{"compound": "InGaZnO4 in the amorphous phase", "system": "In atom (with a share of the trapped electrons; neighbours O at 2.10, 2.17, 2.31 and 2.33 Å; nearest metal Zn at 2.57 Å; 1.66 Å from the defect) at an O vacancy (charge 0; the missing O was bonded to 3 In and 1 Zn; nearest metals In at 1.7 Å, Zn at 1.7 Å, In at 2.3 Å, In at 2.6 Å and Ga at 3.6 Å)", "method": "LAK ΔSCF on r2SCAN geometries", "remark": "not checked against measurements; a learned potential made the glass", "In 3d core-level binding energy shift relative to the In average in the defect-free film [eV]": -0.33}